Computed values

Compound	Case	Theory	Remark	Removal energy at the easiest site found, with any ligands taken from the surface [eV]
initially bare wurtzite ZnO(10-10), after replacing 1.5 O per nm² by 2 Cl each	removal of one surface atom as ZnCl2(g), 1.34 nm² cell	RPBE//r2SCAN+rVV10	not checked against measurements; an upper bound	1.99
Br adsorbed on clean Cu(100), coverage 1.0 nm⁻²	removal of one surface atom as Cu(g), 1.01 nm² slab cell	r2SCAN+rVV10	not checked against measurements; an upper bound	4.59
rearranged configuration of F-bearing a-HfO2 after F-for-O substitution (0.8 O nm⁻², 2 F per O)	removal of one surface atom as HfF4(g), 1.20 nm² slab cell	rev-vdW-DF2//r2SCAN+rVV10	not checked against measurements; an upper bound; one patch of a glass that a learned potential made	3.74
Br adsorbed on clean Ru(0001), coverage 7.9 nm⁻²	removal of one surface atom as RuBr(g), 0.76 nm² slab cell	rev-vdW-DF2//r2SCAN+rVV10	not checked against measurements; an upper bound	7.17